Computed values

| formula | symmetry | case | theory | result | measured |
|---|---|---|---|---|---|
| TaRu2Al5 | No. 139 | 6 GPa | r2SCAN meta-GGA | second-order elastic constant C33 243.4 GPa; second-order elastic constant C44 115.4 GPa; Voigt-Reuss-Hill Poisson ratio ν_VRH 0.261; longitudinal sound velocity v_l (polycrystalline) 6.439 km/s; polycrystalline shear wave velocity 3.662 km/s; Debye characteristic temperature from elastic data 499.5 K | - |
| K2MoOCl5 | No. 107 | - | HSE06 hybrid DFT | calculated band gap 2.6 eV | - |
| AlP | No. 194 | - | SG4 | lowest optical phonon frequency at Γ (imaginary shown as negative) -228.7 cm⁻¹ | - |
| cinnabar CdTe | No. 152 | applied [11-20]–[0001] shear of +1.2% | r2SCAN meta-GGA | calculated band gap 0.6 eV | unstrained CdTe (F-43m): band gap = 1.4 eV (298 K, direct) |